| Compound | Symmetry | Case | Functional | Remark | Result |
|---|---|---|---|---|---|
| CuIn$_{5}$S$_{4}$Se$_{4}$ | P$\bar{4}$2m | neutral In monovacancy ($\mathrm{V_{In}}$) (next to 2 S and 2 Se), 28-atom host supercell, chemical potentials taken from the elemental phases | MACE-MPA-0 (machine-learned potential) | - | defect formation energy 3.62 eV |
| ScCu5Ga7 | Cm | - | SG4 | - | density of states within about 0.4 eV of the Fermi level 0.266 states/eV per atom |
| WRu$_{4}$Al$_{3}$ | I4/mmm | - | DFT-r2SCAN | - | lattice constant a 4.263 Å; lattice constant c 12.03 Å |
| CuAgSi$_{4}$P$_{6}$ | Cm | - | SOGGA | - | volume 18.2 Å³ per atom |
| Lu$_{4}$ZrTi$_{3}$O$_{14}$ | R$\bar{3}$m | - | optB88-vdW | - | mean electron mass 0.93 electron masses |
| TaCoAl$_{2}$ | P4/mmm | neutral Co monovacancy ($\mathrm{V_{Co}}$), 32-atom host supercell, chemical potentials taken from the elemental phases | MACE-MPA-0 (machine-learned potential) | - | defect formation energy 1.14 eV |
| CsAlTe2 | I4/mcm | (100) surface, 4.5 Å film | LAK | - | electron affinity 2.41 eV |
| CsKMg2Sb2 | P4mm | neutral Cu interstitial, 24-atom cell | DFT-r2SCAN | - | largest shift of a host atom 0.460 Å |
| Cd$_{4}$ZnSeTe$_{4}$(11$\bar{2}$0) surface | R3m | 4.5-Å-thick slab | DFT (LDA) | doubtful: it includes the strain energy of another functional's geometry | surface energy 0.34 J/m² |
| MgHfZn2 | Fm-3m | (110) surface, 6.9 Å film | PET-OMat-S (machine-learned potential) | - | surface energy 1.10 J/m² |
| cubic Ca3TlN | Pm-3m, cubic | neutral V_N, 40-atom cell, from the pure elements | PET-OMat-S (machine-learned potential) | - | defect formation energy 1.47 eV |
| Cu$_{3}$Ag$_{3}$Sn$_{2}$Sb$_{2}$ | Pm | - | DFT-PBEsol | - | shear modulus (Hill average) 21.50 GPa; Young's modulus (Hill average) 59.65 GPa; highest zone-centre vibration of the computed cell 181.9 cm⁻¹; Poisson's ratio (Hill average) 0.387; longitudinal speed of sound in a polycrystal 3.659 km/s; transverse speed of sound in a polycrystal 1.570 km/s |